| crystal | space group | system | theory | remark | surface energy γ [J/m2] |
|---|---|---|---|---|---|
| (100) NbAu surface | #67 | t<sub>film</sub> = 3.6 Å | r2SCAN+D3(BJ) | - | 2.18 |
| (010) TiTaAl<sub>4</sub> surface | #63 | t<sub>film</sub> = 6.1 Å | HSE06 | doubtful: it includes the strain energy of another functional's geometry | 1.90 |
| (10-10) Mg<sub>3</sub>NiIn<sub>3</sub>Ge<sub>2</sub> surface | #189 | t<sub>film</sub> = 18.8 Å | r2SCAN+rVV10 | - | 0.79 |
| (001) YCu<sub>4</sub>P<sub>2</sub> surface | #136 | t<sub>film</sub> = 3.7 Å | GGA-PBEsol | - | 1.44 |
| (10-10) Sc<sub>3</sub>Ru<sub>2</sub>NiSn<sub>3</sub> surface | #189 | t<sub>film</sub> = 12.8 Å | HSE06 | doubtful: it includes the strain energy of another functional's geometry | 1.66 |
| (110) Ba<sub>4</sub>P<sub>2</sub>O surface | #64 | t<sub>film</sub> = 6.5 Å | PET-MAD-S 1.6 (machine-learned potential) | - | 0.52 |
| (0001) RhZn<sub>2</sub>Ga surface | #194 | t<sub>film</sub> = 7.9 Å | HSE12s | doubtful: it includes the strain energy of another functional's geometry | 1.12 |
| (101) RhNi<sub>2</sub>Al<sub>3</sub> surface | #123 | t<sub>film</sub> = 13.8 Å | TM | doubtful: it includes the strain energy of another functional's geometry | 2.71 |
| (11-20) TiMoC surface | #160 | t<sub>film</sub> = 4.5 Å | HSE06 | doubtful: it includes the strain energy of another functional's geometry | 3.28 |
| (110) Zr<sub>2</sub>NbBi surface | #123 | t<sub>film</sub> = 15.5 Å | r²SCAN | - | 1.28 |
| (110) LaNi<sub>3</sub>Zn<sub>2</sub> surface | #63 | t<sub>film</sub> = 18.4 Å | WC | doubtful: it includes the strain energy of another functional's geometry | 1.73 |
| SrRhZn | P4/nmm | (100) surface, 4.5 Å film | HSE03 | doubtful: it includes the strain energy of another functional's geometry | 0.83 |
| (010) Ti<sub>3</sub>W<sub>4</sub> surface | #42 | t<sub>film</sub> = 11.3 Å | r²SCAN | - | 2.75 |
| (10-10) C14 Laves phase TiCr<sub>2</sub> surface | - | t<sub>film</sub> = 4.2 Å | HSE06 | doubtful: it includes the strain energy of another functional's geometry | 3.11 |
| Mg2LaY2 | Cmcm | (001) surface, 5.5 Å film | r2SCAN+SOC | doubtful: it includes the strain energy of another functional's geometry | 0.90 |
| (11-20) Rb<sub>2</sub>LiAlF<sub>6</sub> surface | #164 | t<sub>film</sub> = 5.9 Å | r2SCAN+SOC | doubtful: it includes the strain energy of another functional's geometry | 0.30 |
| (100) W<sub>4</sub>Mo<sub>4</sub>Cr surface | #69 | t<sub>film</sub> = 8.8 Å | PET-OMat-S (machine-learned potential) | - | 2.98 |
| (001) Cu<sub>2</sub>RhSe<sub>4</sub> surface | #10 | t<sub>film</sub> = 17.1 Å | HSEsol | doubtful: it includes the strain energy of another functional's geometry | 0.48 |
| (001) HfFe<sub>4</sub>Ge<sub>6</sub> surface | #121 | t<sub>film</sub> = 13.0 Å | r²SCAN | - | 2.00 |
| (10-10) Sc<sub>4</sub>Au<sub>3</sub>Ge surface | #166 | t<sub>film</sub> = 5.5 Å | r2SCAN+SOC | doubtful: it includes the strain energy of another functional's geometry | 1.22 |
| (11-20) HfZr<sub>2</sub>N surface | #166 | t<sub>film</sub> = 9.6 Å | PET-OMat-S (machine-learned potential) | - | 1.76 |
| (100) Ag<sub>4</sub>Al surface | #87 | t<sub>film</sub> = 9.5 Å | HSE06 | doubtful: it includes the strain energy of another functional's geometry | 1.04 |
| (11-20) BaPdAs surface | #187 | t<sub>film</sub> = 6.5 Å | PET-MAD-S 1.6 (machine-learned potential) | - | 0.84 |
| (10-10) ScTiSnN surface | #186 | t<sub>film</sub> = 13.7 Å | r²SCAN | - | 1.92 |
| LiMgCl2Br | P21/m | (001) surface, 9.0 Å film | PET-OMat-S (machine-learned potential) | - | 0.19 |
| AgIn2Te3I | Cm | (010) surface, 11.1 Å film | HSE06 | doubtful: it includes the strain energy of another functional's geometry | 0.32 |
| (110) V<sub>5</sub>Cr<sub>4</sub> surface | #139 | t<sub>film</sub> = 12.3 Å | HSEsol | doubtful: it includes the strain energy of another functional's geometry | 3.32 |
| (010) InGaAsSb surface | #8 | t<sub>film</sub> = 10.8 Å | LDA | doubtful: it includes the strain energy of another functional's geometry | 0.57 |
| (110) Mn<sub>5</sub>FeCo<sub>4</sub> surface | #123 | t<sub>film</sub> = 5.9 Å | PET-OMat-S (machine-learned potential) | - | 2.39 |
| (101) CoSn<sub>4</sub> surface | #125 | t<sub>film</sub> = 8.3 Å | r²SCAN | - | 0.59 |
| PtNi5Al6 | Cmmm | (010) surface, 18.5 Å film | r²SCAN | - | 1.76 |
| (001) Y<sub>6</sub>Rh<sub>5</sub>Ga surface | #71 | t<sub>film</sub> = 14.5 Å | r²SCAN | - | 1.29 |